three-coordinated Si dangling-bond site (all three neighbours O) near the interface of SiO2 on a Si(001) substrate, interface model 4, 3.8 Å into the amorphous SiO2 from interface 1, total charge +1, reaction: Si-H + H on an anion → bare Si + H2 / HISS (remark: one path at one site in one model; the bonds that change differ from those named; the reactants have a lower arrangement; the same calculation in HSE06 missed its lab check) / forward barrier 0.60 eV / reaction energy (final less initial state) -0.29 eV
h-BN (space group P63/mmc), Mg on B's site next to Si on B's site, at the measured lattice, charge +1, spin 1/2, about C1 symmetry, nucleus: N with 2 B at 1.43 to 1.44 Å and 1 Mg at 2.00 Å, with the most spin / HSE06 / isotropic ¹⁴N hyperfine coupling a 45.0 MHz / axial ¹⁴N hyperfine coupling b (A∥ = a + 2b) 35.1 MHz / quadrupole coupling eQVzz/h of ¹⁴N 4.16 MHz / field-gradient asymmetry η 0.45 / net spin on the atom (in its Voronoi cell) 0.680 electrons / net s spin on the atom (in its PAW sphere) 0.025 electrons
amorphous gallium zinc oxide with an atomic Ga:Zn ratio of 1:5, O atom (bonded to 1 Ga and 3 Zn; 2.65 Å from the defect) at an O vacancy holding one H (charge +1; as H on metal; the missing O was bonded to 2 Ga and 1 Zn; nearest metals Ga at 1.9 Å, Ga at 2.0 Å, Zn at 2.6 Å, Zn at 3.0 Å and Zn at 3.4 Å) / HSE06 on r²SCAN geometries (remark: such values missed their lab check; a learned potential made the glass) / quadrupole coupling C_Q of ¹⁷O -1.55 MHz
amorphous oxide with a metal composition of In:Ga:Zn = 2:3:1, Ga atom (bonded to 4 O; 2.79 Å from the defect) at an O vacancy holding one H (charge +1; as H on metal; the missing O was bonded to 1 In and 2 Ga; nearest metals Ga at 1.6 Å, In at 2.5 Å, Ga at 2.8 Å, Ga at 2.8 Å and In at 3.2 Å) / LAK on r²SCAN geometries (remark: such values missed their lab check; a learned potential made the glass; includes a lasting rearrangement of the glass; the sign means little, as η is near 1) / quadrupole coupling C_Q of ⁷¹Ga -9.4 MHz
bare Ge(100) p(2×2) surface with tilted dimers, C atom (bonded to 3 H and C; 3.1 Å above the adsorbate-free surface's top heavy atom) of intact adsorbed AlEt3, coverage = 0.78/nm2 / r²SCAN ΔSCF on r²SCAN+rVV10 geometries (remark: its lab check passed, but had no case like this; at best metastable, as a reacted form is lower) / core-level C 1s binding energy (from the vacuum level of the adsorbate-free surface, calibrated to one measured line) 288.86 eV
RhSi (rhodium silicide) (space group Pnma, #62), solute Ti atoms, rich limits from the elemental reference phases or the onset of spontaneous vacancy formation, neglecting secondary compound phases / RPBE on r²SCAN geometries (remark: not checked against measurements) / equilibrium activation energy of diffusion as an interstitial, from its most stable site (Rh-rich) 3.46 eV / equilibrium activation energy of diffusion as an interstitial, from its most stable site (Si-rich) 3.45 eV
Hf0.5Zr0.5O2 in the tetragonal P42/nmc structure with Ca replacing 6.25% of the cations, charge-balanced by vacancies on 3.12% of the O sites, -2% biaxial strain relative to the polar phase's (111) plane, lowest-energy orientation for this phase, one Hf15Zr15Ca2O62 SQS cell / r²SCAN+rVV10 (remark: this method missed its lab check; the tetragonal cell is distorted, and is tetragonal only on average) / energy relative to the polar Pca21 film -41.7 meV per formula unit
AlN (aluminum nitride), Cr on the Al site, total magnetic moment 2 μB for q = +1 and 3 μB for q = 0 / HSE06 (remark: the carrier changes its orbital on the way; from an extrapolated curve; such barriers missed their lab check, and real ones can be far lower) / classical capture barrier from the configuration-coordinate curves (electron capture at charge +1) 1.48 eV
non-crystalline Ga2O3, O atom (bonded to 3 Ga; 3.08 Å from the defect) (the higher in coupling of 2 such) at an O vacancy holding one H (charge +1; as H on metal; the missing O was bonded to 3 Ga; nearest metals Ga at 1.6 Å, Ga at 2.8 Å, Ga at 3.0 Å, Ga at 3.1 Å and Ga at 3.3 Å) / LAK on r²SCAN geometries (remark: such values missed their lab check; a learned potential made the glass) / quadrupole coupling C_Q of ¹⁷O 6.13 MHz
SiH3N(CH3)2 adsorbed on the Si-terminated Mo3Si(110) surface precovered with 8.9 Si atoms/nm², A = 1.35 nm² / rev-vdW-DF2 (remark: this method missed its lab check on clean surfaces) / adsorption energy (negative if bound) -0.94 eV
SiO2 on 4H-SiC(11-20), Si atom (bonded to 3 C at 1.89 to 1.95 Å and 1 Si at 2.46 Å; 1.8 Å from the defect's centre; 6.7 Å into the 4H-SiC from the interface) at a C vacancy (charge -2; 6.9 Å into the 4H-SiC from the interface) in a stack / HSE06 ΔSCF (remark: atoms' shifts narrowly missed their lab check; one small model of the interface; the frozen core made Si's shifts 12% too large in test molecules) / core-level Si 2p binding-energy shift (relative to the same atom without the defect) -1.74 eV
N2H4* decomposition to NH2NH* + H* over Mo(110) in the presence of coadsorbed ethylcyclopentadienyl (EtCp) at 2.3 nm⁻², A = 1.75 nm² / RPBE//rev-vdW-DF2 (remark: any barrier to entering the layer is left out) / energy of the transition state relative to the gas-phase reactant 0.83 eV
amorphous gallium zinc oxide with an atomic Ga:Zn ratio of 2:1, O atom (bonded to 2 Ga and 2 Zn; 3.30 Å from the defect) at interstitial H (charge +1; as a hydroxyl; nearest metals Ga at 2.4 Å, Ga at 2.5 Å, Zn at 2.5 Å, Ga at 2.6 Å and Ga at 3.4 Å) / r²SCAN (remark: such values missed their lab check; a learned potential made the glass; includes a lasting rearrangement of the glass) / quadrupole coupling C_Q of ¹⁷O 3.14 MHz / field-gradient asymmetry η 0.21
GaAs (gallium arsenide), Zn on the Ga site paired with N on the As site, minimum-energy configuration at every charge state / HSE06 / lowest principal value of the elastic dipole (positive if it expands the crystal) (charge -1, Fermi level at the valence band top) -14.1 eV / middle principal value of the elastic dipole (positive if it expands the crystal) (charge -1, Fermi level at the valence band top) -14.1 eV / highest principal value of the elastic dipole (positive if it expands the crystal) (charge -1, Fermi level at the valence band top) -12.6 eV
polar orthorhombic (Pca21) HfO2 with Y on 12.5% of the cation sites and compensating vacancies on 3.12% of the O sites, (001) film at -2% biaxial strain, one quasi-random Hf28Y4O62 cell, uniform polarization reversal with oxygen crossing the cation planes, through Pbcm / LDA (remark: not checked against measurements) / switching barrier 192.5 meV per formula unit / energy of the reversed state relative to the start, with the dopants left in place 21.0 meV per formula unit / spontaneous polarization (half the charge switched along c) 73.9 μC/cm²
single Ta atom on freestanding 1H-NbS2 monolayer with an S divacancy formed by removing the top and bottom S atoms of one column / r²SCAN+rVV10 on rev-vdW-DF2 geometries (remark: this method missed its lab check; includes a lasting relaxation of the sheet; at its deepest site the atom has taken the place of one Nb, which it pushed off; noisy, as this method makes the sheet falsely magnetic) / binding energy (at its deepest site, against the free atom, positive if bound) 7.84 eV / energy relative to an adatom on the pristine sheet (at its deepest site) -0.41 eV